{"compound": "rhombohedral AlBe16Li3Pd4", "space_group": "R3m", "method": "r2SCAN", "phonon-limited resistivity at room temperature along the most conductive direction (r2SCAN, with any spin-orbit correction) [μΩ·cm]": 25.77}